Calculated properties

| crystal | case | functional | remark | result |
|---|---|---|---|---|
| clean 2×1 Si(001) with all top-layer sites occupied by germanium | reaction In (adatom) + Ge (top layer) → In (top layer) + Ge (adatom) (an adatom's exchange into the top layer), 2.36 nm² cell | rev-vdW-DF2//r2SCAN+rVV10 | not checked against measurements; its electronic state is in doubt | reaction barrier 1.39 eV; reverse barrier 0.35 eV |
| Al2O3(0001) (α phase, clean surface) | surface Al atom (bonded to 3 O, and to C and Al of the adsorbate; 0.4 Å above the adsorbate-free surface's top heavy atom) beside intact adsorbed AlEt3, coverage 0.73 per nm² | PBEsol ΔSCF on r2SCAN+rVV10 geometries | its lab check passed, but had no case like this; its calibration, in a metal, may not carry over; at best metastable, as a reacted form is lower | E_B(Al 2p3/2) (adsorbate-free surface E_vac = 0, calibrated to one experimental line) 77.98 eV |
| isolated neutral Tc–Lu atom pair | lowest electronic state found, head-on collision, by centre-of-mass energy | scalar-relativistic PBE0 | not checked against measurements | turning-point distance for a collision energy of 1000 eV 0.702 angstrom; turning-point distance for a collision energy of 3000 eV 0.520 angstrom |
| MoO adsorbed on Si-terminated tetragonal MoSi2(112) | - | rev-vdW-DF2 | - | minimum adsorbate–surface Mo–Si distance 2.50 angstrom; shortest adsorbate-surface Mo-Mo bond length 3.09 angstrom; minimum adsorbate–surface O–Si distance 1.69 angstrom; r(Mo–O) within the adsorbate 1.97 angstrom |